DFT results

HSE03 predicts that Zn8AgSc3 (P3m1) has a D(E) averaged from about 0.4 eV below to about 0.4 eV above EF of 0.465 states/eV per atom. BLYP predicts that Au2Rh3IrLa4 (Cm) has a D(E) averaged from about 0.4 eV below to about 0.4 eV above EF of 0.635 states/eV per atom.